Simulation summary

## CuAu-ordered GaAlAs2 (P-4m2), As on Ga's site
hybrid DFT (HSE06) results
emission width at 300 K (hole capture at charge 0): 0.22 eV